First-principles data

[r²SCAN on HSE06 geometries] c-boron nitride, complex of a sulfur substitutional on nitrogen and a carbon substitutional on boron, charge +1, spin 1/2, about C3v symmetry, nucleus: B with 4 N at 1.55 to 1.61 Å, 2.6 Å from the atom with the most spin, mean of 6 alike (remark: in a test radical the isotropic part was over 25% off the all-electron value): isotropic ¹¹B hyperfine coupling a = 4.52 MHz, axial ¹¹B hyperfine coupling b (A∥ = a + 2b) = 1.11 MHz